Calculated properties

formula, theory, energy relative to the initial configuration [eV]
"Si: the Si(001) surface with 1 B, 1 Cl and 2 Si added, structure f07881", PBEsol, -0.65